At the r2SCAN+rVV10 level, the etch step (*Ge)GeCl3 → *GeCl + GeCl2(g) (GeCl2 leaving; once the site has reacted with 2 HCl) on Ge(111):H (1 H per top Ge) (1.25 nm² surface cell) (remark: its k-points omit Γ, so the gap may be too wide) shows an E_HOMO − E_vac of the slab before reaction of -5.42 eV and a vacuum-referenced lowest unoccupied eigenvalue of the slab prior to the step of -4.38 eV.

At the rev-vdW-DF2 level, an ordered monolayer of the amine C6H7N (R-NH2 → RNH2*, R = phenyl) on clean (001) surface of monoclinic ZrO2 (grafting density 2.48 molecules/nm², 2 per simulation cell) (remark: this kind of calculation missed its lab check; such changes were mostly too negative; the surface may rebuild to a lower form; includes a rearrangement of the surface) shows a surface-dipole contribution to the work function change on coating (vacuum-level step, no band bending) of -1.29 eV.

At the r2SCAN level, an In atom (bonded to 5 O; to 6 O without the defect; 2.49 Å from the defect) at an O vacancy (charge +2; the missing O was bonded to 2 In and 2 Zn; nearest metals In at 2.4 Å, In at 2.5 Å, Zn at 2.6 Å, Zn at 2.6 Å and Zn at 3.4 Å) in a-In-Zn-O (cation ratio In:Zn = 1:5) (remark: not checked against measurements; a learned potential made the glass; without the cell's charged background, about 0.2 eV higher per unit of positive charge; with the core hole its sign may differ) shows an initial-state contribution to the In 1s binding energy shift from the average over In atoms in the defect-free film of 0.34 eV and an initial-state indium 1s core-electron binding energy minus that of the same atom without the defect of 0.12 eV.

At the DD-r2SCAN + one-dimensional multiphonon theory with HSE06 coupling level, In on P's site in zinc-blende InP (F-43m) (net spin 2 μB at charge 0 and 1 μB at charge -1) (remark: from an extrapolated curve; other routes probably dominate; such values missed their lab check badly, and real capture can be far faster) shows a direct nonradiative multiphonon electron capture cross section at T = 300 K, initial charge state 0 of 1.5e-19 cm² and a direct multiphonon hole capture cross-section at 300 K, charge state -1 of 9e-23 cm².

At the LDA level, polar orthorhombic (Pca21) HfO2 with Ba on 3.12% of the cation sites and Nb on 6.25% of the cation sites (stress-free, one quasi-random Hf29Nb2BaO64 cell, uniform polarization reversal through the tetragonal structure) (remark: the same calculation in r2SCAN+rVV10 missed its lab check; real films switch at far lower fields) shows an E_c,int from the path's maximum slope, forward direction of 15.1 MV/cm and a homogeneous-switching coercive field from the path's steepest slope, backward of 15.0 MV/cm.

At the binary-encounter-Bethe (BEB) theory on Hartree-Fock orbitals with an ωB97M-V threshold level, gaseous MoCl5(hmds) (name: (bis(trimethylsilyl)amido)pentachloromolybdenum) (remark: not checked against measurements) shows a total ionisation cross section σ_ion for 70 eV electrons of 43.5 Å², a total ionisation cross section σ_ion for 100 eV electrons of 42.1 Å², a total ionisation cross section σ_ion for 200 eV electrons of 33.0 Å², a total ionisation cross section σ_ion for 500 eV electrons of 19.2 Å² and a total ionisation cross section σ_ion for 1000 eV electrons of 11.5 Å².

According to rev-vdW-DF2, the band of the O-H stretch of hydrogen-bonded OH bonded to Si (one mode per cell) at the reacting site after the step Hf-O-H* + Ti(OMe)4 → Hf-O-Ti(OMe)3* + MeOH (earlier: HfCl4 binds at O-H and loses Cl as HCl, then H2O replaces the grafted group's Cl with OH, releasing HCl (three times)) on α-cristobalite SiO2(101) with 4.9 single silanols per nm² (1.6 nm² cell) (remark: the product may have lower forms) has a mean bond distance of the stretching bonds of 1.009 Å.

At the rev-vdW-DF2 level, the reaction Co(CO)3(NO)* → Co(CO)2(NO)* + CO* on Al/Co-terminated CoAl(110) precovered with 14.3 Al per nm² (0.91 nm² cell) (remark: this method missed its lab check on clean surfaces' barriers; the surface itself rearranges; only an estimate, as no saddle converged) shows a transition-state level on the energy profile, with the gas-phase reactant as zero of -2.46 eV and a transition-state energy relative to that on the clean surface, both referenced to the gas phase of 0.23 eV.

According to HISS, the complex formed by platinum on a lattice site and the fluorine interstitial in Si (overall spin moment 0 μB when the defect charge is +1, 1 μB when it is 0, metastable arrangement when it is 0) (remark: it has rearranged away from the named sites) has a total mass-weighted distortion ΔQ (+1/0) of 1.86 amu^½ Å and a maximum ionic displacement between the +1 and 0 charge states of 0.10 Å.

At the HISS level, missing O atom near the interface of a SiO2 film on Si(001) (0.0 Å into the Si from interface 1, total charge 0, reaction: among the atoms of Si-Si + HCl, a step that breaks Si-Si and Cl-H and forms Si-H, Si-H and Si-Cl) (remark: one path at one site in one model; a more direct path may be much lower; not checked against measurements) shows an apparent activation energy relative to the separated neutral site and gas-phase HCl of 2.16 eV.

At the LAK with a full core hole on r2SCAN geometries level, an O atom (neighbours In at 2.12 Å (which has 6 O), In at 2.15 Å (5 O), In at 2.18 Å (6 O)) in a-In-Zn-O (cation ratio In:Zn = 5:1) (quenched sample no. 1, free of defects, convolved with a 1 eV broadening function, energies calibrated on the observed peak of ZnO) (remark: such values missed their lab check; a learned potential made the glass) shows a rising-edge energy at 0.25 Mb in the O K-edge absorption spectrum of 530.80 eV, a centre of gravity of the oxygen K-edge X-ray absorption spectrum over 528–548 eV of 538.03 eV, a 1st peak energy in O K-XANES (of 2 peaks) of 532.9 eV and an energy of the 2nd of 2 peaks in the O K-edge XANES of 537.6 eV.

According to rev-vdW-DF2//r2SCAN+rVV10, 4H-SiC(000-1) with one H on each top C atom, after adsorbing 12.2 H per nm² (0.98 nm² surface cell) (remark: a rebuilt layer, which a real surface needn't reach; on the hexagonally stacked one of this polytype's two terraces; r2SCAN+rVV10 missed its lab check on level shifts) has a vacuum level shift relative to the unmodified surface, referenced to the electrostatic potential deep in the slab of 0.66 eV.

At the TASK level, Fe_In-H complex near the a-HfO2/a-In2O3 interface (3.0 Å into the a-In2O3 from interface 1) (remark: one site in one model; shallow levels aren't counted; includes a wider rearrangement of the stack; a more oxidized form may be more stable) shows a most stable defect charge state with the Fermi energy at the amorphous In2O3 valence-band edge of 4 e and a most stable charge state when E_F lies at the CBM of a-In2O3 of 1 e.

According to HSE06 on r2SCAN geometries, an O atom (bonded to 1 In, 1 Ga and 1 Zn at 1.80 to 2.06 Å) in amorphous In-Ga-Zn-O (In:Ga:Zn = 1:2:1) (non-defective cell, melt-quench realization 5) (remark: such values missed their lab check; a learned potential made the glass) has a C_Q (e²qQ/h) of ¹⁷O of 5.03 MHz.

According to r2SCAN, a Ga atom (bonded to 5 O; to 6 O without the defect; 2.18 Å from the defect) at an O vacancy holding one H (charge -1; as H on metal; the missing O was bonded to 1 In, 1 Ga and 2 Zn; nearest metals Zn at 1.9 Å, Zn at 2.0 Å, Ga at 2.2 Å, In at 2.2 Å and Ga at 3.4 Å) in amorphous In-Ga-Zn oxide (In:Ga:Zn = 1:4:1) (remark: such values missed their lab check; a learned potential made the glass; metals trap two of the electrons, and in HSE06 such forms are almost never as stable as charge +1; includes a lasting rearrangement of the glass) has a nuclear quadrupole coupling constant C_Q of ⁷¹Ga of 18.7 MHz and an EFG asymmetry parameter η of 0.56.

At the r2SCAN+rVV10 level, the polar Pca2₁ phase of Hf0.5Zr0.5O2 with 12.5 cat.% Gd and F on 6.25% of anion sites (σ = 0, single SQS configuration, Hf14Zr14Gd4O60F4) shows a density (ρ) of 8.176 g cm⁻³ and an effective polar phonon wavenumber of 298 cm^-1.

At the RPBE on rescaled r2SCAN geometries level, Br at a vacancy trap site in Pt (Fm-3m) (vacancies in thermal equilibrium, HBr and H2 partial pressures of 1 bar each, neglecting compound formation) (remark: not checked against measurements; run without spin, though r2SCAN would give the crystal moments) shows a log10 of the bromine solubility (atoms per host atom) at 100 °C of -50.2, a log10 of the bromine solubility (atoms per host atom) at 400 °C of -29.5 and a log10 of the bromine solubility (atoms per host atom) at 800 °C of -19.8.

At the r2SCAN+rVV10 level, the reaction AlCl3(g) + H* → AlCl2* + HCl(g) (exchange with a surface group; the molecule's Cl atom bonds to the surface group's H atom, and the rest of the molecule stays on the surface) at a surface N atom on H-covered AlN(000-1) surface (three in four outer atoms covered by H, A = 1.00 nm²) (remark: its k-points omit Γ, so the gap may be too wide) shows an E_HOMO − E_vac of the slab before the reaction step of -4.28 eV, a lowest unoccupied eigenvalue of the slab prior to the step (E_vac = 0) of -0.70 eV, a highest occupied orbital energy E_HOMO of the reacted slab (vacuum level at zero, any gaseous product desorbed) of -5.76 eV and a slab LUMO energy relative to vacuum after the reaction step (any gaseous product removed) of -1.61 eV.

At the PBEsol on r2SCAN geometries level, Ta substituting for Zr at the cation-centred (111) coherent twin boundary in ZrN (Fm-3m) (remark: not checked against measurements) shows an E_seg at the site nearest the fault plane, negative for binding of -0.115 eV.

According to r2SCAN+rVV10 + harmonic transition-state theory on rescaled rev-vdW-DF2 geometries and vibrations, outward hopping of F at the Al termination of NiAl(100) (1.5 F/nm², subsurface (≤ 2.15 Å deep) → surface, most stable site of each) (remark: not checked against measurements) has a base-10 logarithm of the rate constant in s⁻¹ at 200 °C of 6.2, a base-10 logarithm of the rate constant in s⁻¹ at 300 °C of 7.4 and a base-10 logarithm of the rate constant in s⁻¹ at 400 °C of 8.2.

According to r2SCAN+rVV10, an N atom (in C5H15N2Sn; bonded to 2 C and Sn) of the adsorbed product of the step O-H* + SnMe(NMe2)3 → O-SnMe(NMe2)2* + HNMe2 on hydroxylated wurtzite ZnO(0001) (5.6 bridging OH/nm²) (surface coverage 0.92 nm⁻²) (remark: the slab has an unscreened polarization field; the product may have lower forms) has a bonded N–C distance of 1.45 Å, a bonded N–Sn distance of 2.10 Å and a z − z(top heavy atom of the adsorbate-free surface) of 3.4 Å.

At the DD-RSH-CAM level, silver incorporated on the silicon sublattice in Si2CN4 (Aea2) shows a ZPL (h⁺ capture at q = -3) of 4.35 eV, a Franck-Condon shift d_FC for capture of a hole by a center of charge -3 of 0.82 eV, a mean phonon energy of the q → q + 1 hole-capture transition with q = -3 of 94 meV, a lower-bound estimate of the Huang–Rhys parameter S for hole trapping in charge state -3 of 8.7, a classical NMP hole-capture barrier (initial charge state -3) of 3.81 eV and a luminescence band maximum for radiative capture of a hole by the defect with charge -3 of 3.53 eV.

At the PBEsol on r2SCAN geometries level, the magnesium interstitial in VN (P-6m2) (remark: not checked against measurements; a structure wasn't relaxed in its final electronic state) shows a heat of solution of Mg from bulk magnesium of 10.43 eV.

At the unimolecular rate theory on r2SCAN-D4//PBE0-D3(BJ) level, gaseous CH3CH2NH2 (10 Pa diluted in 100 Pa N2) (remark: the same calculation in ωB97M-V missed its lab check on main-group rates) shows a log10(k_tot/s⁻¹) for one-step unimolecular decomposition at 100 °C of -24.5, a log10(k_tot/s⁻¹) for one-step unimolecular decomposition at 200 °C of -15.6, a log10(k_tot/s⁻¹) for one-step unimolecular decomposition at 300 °C of -9.9, a log10(k_tot/s⁻¹) for one-step unimolecular decomposition at 400 °C of -6.0 and a T(k_tot = 0.01 s⁻¹) for one-step unimolecular decomposition of 555 °C.

According to transition-state theory on r2SCAN+rVV10 with RPBE's prefactor, a single Si adatom on the Fe(100) surface (remark: this method missed its lab check on barriers) has a k_hop per path along the easiest direction (T = 25 °C) of 4e-10 s⁻¹, a k_hop per path along the easiest direction (T = 100 °C) of 1.1e-05 s⁻¹, a k_hop per path along the easiest direction (T = 250 °C) of 1.4 s⁻¹ and a k_hop per path along the easiest direction (T = 400 °C) of 890 s⁻¹.

According to B3LYP-D4/C-PCM, the second transition state in the aqueous cleavage of the Si-O bond of Si(CH3)2-O in the ring Si(CH3)2O(SiH2O)3 (a cluster model of a low-k organosilicate) by F⁻ (3 further explicit waters, etchant at 1 mol/L, associative path; at this point: Si-O breaks) has a Si–O(leaving group) distance of 2.348 Å and an unsigned wavenumber of the imaginary mode of 128 cm^-1.

According to HSE06 on r2SCAN geometries, an O atom (bonded to 3 In at 2.04 to 2.11 Å) (the higher in coupling of 2 such) in amorphous In2O3 (defect-free, quenched sample 5) (remark: such values missed their lab check; a learned potential made the glass) has a C_Q (e²qQ/h) of ¹⁷O of 5.61 MHz.

According to r2SCAN+rVV10, an MFM capacitor at V = 0 (film: Pca21 Hf0.5Zr0.5O2 (001), both electrodes: TaN (111) with Ta termination) (8 cation planes thick, ordered alloy, rock-salt TaN strained to fit the film, abrupt single-domain model, polarization counted from cubic fluorite, with 1/2 N added for each outermost cation at its top interface, polarized away from the top interface, at the interface that the polarization points away from) (remark: not checked against measurements; an electrode reconstructed) has an interfacial O–Ta contact density (O in the film, Ta in the electrode) of 22.7 per nm², a shortest contact distance between film O and electrode Ta atoms of 2.12 Å, a ⟨d⟩ of O(film)–Ta(electrode) contacts of 2.17 Å, an interfacial N–Ta contact density (N in the film, Ta in the electrode) of 11.4 per nm², a shortest contact distance between film N and electrode Ta atoms of 2.18 Å and a ⟨d⟩ of N(film)–Ta(electrode) contacts of 2.21 Å.

At the CCSD(T)//ωB97X-D3(BJ) level, the gas-phase dissociative ionization e⁻ + SnF4(PH3) → SnF4⁺ + PH3 + 2 e⁻ (remark: not checked against measurements) shows a thermodynamic energy threshold E_thr at 0 K of 14.87 eV.

According to HSE06, an Al vacancy in the interfacial region of pseudomorphic Al0.25Ga0.75N on GaN(0001) (Ga-polar (0001) GaN/Al0.25Ga0.75N interface 1, 4.2 Å into the Al0.25Ga0.75N, site with 4 N bonds) (remark: one site in one model) has a M_tot (spin) for charge state -3 of 0.00 μ_B and a shortest distance between N atoms on opposite sides of the vacancy, charge state -3 of 3.51 Å.

According to harmonic transition-state theory on rev-vdW-DF2, SiH2Cl2* → SiHCl2* + H*, Co/Si-terminated CoSi(100), 3.2 Me-amd nm⁻² precoverage (1.56 nm² cell, Me-amd: N,N'-dimethylacetamidinate) (remark: this method missed its lab check on clean surfaces' barriers; it may split as it lands; the layer has a lower arrangement that the search missed; only an estimate, as no saddle converged) has a log10 k_f(200 °C) in s⁻¹ of 11.8, a log10 k_f(300 °C) in s⁻¹ of 11.6 and a log10 k_f(400 °C) in s⁻¹ of 11.5.

At the r2SCAN+rVV10//rev-vdW-DF2 level, the reaction Mo(HBr)NBr2* → MoNBr2* + HBr* on Mo/N-terminated β-Mo2N(001) (remark: the same calculation in rev-vdW-DF2 missed its lab check; a bond is so stretched that an adsorbate may be little more than its pieces; the saddle has no imaginary mode on a rigid slab) shows an energy barrier for the surface reaction from the adsorbed initial state of 0.01 eV.